Computed values

According to RPBE-D3//r2SCAN+rVV10, ClF3 adsorbed on fluorinated rutile TiO2(110), with 5.2 terminal F and 5.2 bridging F per nm² (coverage 0.87 per nm², intact) (remark: not checked against measurements; depends on the slab's thickness; the surface is metastable, as it has a lower form) has an adsorption energy (negative if bound) of -0.18 eV.
At the GGA-PBEsol level, the band of the symmetric Si-H stretch of SiH3 bonded to Si (one mode per cell) at the reacting site before the step SiH3* → SiH* + H2(g) (at two bonded surface atoms (Si-SiH3 and Si-H)) on otherwise hydrogen-covered silicon (110) face (1.3 nm² surface cell) (remark: not checked against measurements) shows an infrared intensity (per cell, field normal to the surface) of 23 km/mol.
According to r2SCAN+rVV10//rev-vdW-DF2, cyclo[CH2CH2CH2CH2CH2CH2] adsorbed on Mo/N-terminated β-Mo2N(001) (remark: the same calculation in rev-vdW-DF2 missed its lab check on binding energies) has a harmonic free energy of adsorption at 10 Pa (200 °C) of 0.27 eV, a harmonic free energy of adsorption at 10 Pa (300 °C) of 0.50 eV and a harmonic free energy of adsorption at 10 Pa (400 °C) of 0.72 eV.
At the DD-r2SCAN level, interstitial Ti in monoclinic HfO2 (P21/c) (net spin 0 μB at charge +2 and 1 μB at charge +1) (remark: the spin is unsure; a lower electronic state was found; such barriers missed their lab check, and real ones can be far lower) shows a Marcus capture barrier (electron capture at charge +2) of 0.33 eV.
At the ωB97M-V/SMD//B3LYP-D4 level, the aqueous cleavage of the Ge-Te bond of GeH2(OH)-TeGeH3 (a cluster model of GeTe) by OH⁻ (3 further explicit waters, etchant at 1 mol/L, direct path with no adduct) (remark: this method missed its lab check) shows an electronic energy of the reactant complex relative to the separated reactants of -58.5 kJ/mol, an electronic energy of the transition state relative to the separated reactants (Ge-O forms and Ge-Te breaks) of -22.4 kJ/mol and an electronic energy of the product complex relative to the separated reactants of -105.2 kJ/mol.
At the HSE level, B2 Ir2 Zn1 (I4/mmm, No. 139) (relaxed using the r2SCAN functional) shows a ballistic conductance per area (across the (001) plane) of 0.0664 ×10¹⁵ S/m², a ballistic conductance per area (across the (100) plane) of 0.204 ×10¹⁵ S/m², a ballistic conductance per area (across the (110) plane) of 0.211 ×10¹⁵ S/m², a ballistic conductance per area (across the (101) plane) of 0.198 ×10¹⁵ S/m² and a ballistic conductance per area (across the (111) plane) of 0.209 ×10¹⁵ S/m².
At the GGA-PBEsol level, Li migration by the interstitial mechanism in zinc-blende GaAs (F-43m) (path: the lowest for long-range travel, charge +1) shows a migration barrier of 0.49 eV.
According to RPBE//rev-vdW-DF2, the reaction CCHCC* → CHC* + C2* on Si-terminated PtSi(011) (axes b < a < c) (remark: not checked against measurements) has a reaction energy (each species adsorbed separately) of 1.15 eV.